Simulation summary

alpha-quartz GeO2 in P3121, (0001) in-plane biaxial strain of -3% | HSE06 | theoretical E_gap: 5.5 eV; vs measured: unstrained GeO2 (hexagonal, quartz type, P3121): band gap 6.6 eV